Ca4OCl6 (P63mc) | an optimally tuned hybrid (PBE-based) | theoretical excess of the least direct gap over the band gap, by the optimally tuned hybrid: 0.04 eV | tuned share of exact exchange at short range: 28.2 % | spread of the Wannier function that it's tuned on: 1.19 Å²
K3CoO2(O2) (Pmmm) | DFT-HSE06 | energy of formation: -1.09 eV/atom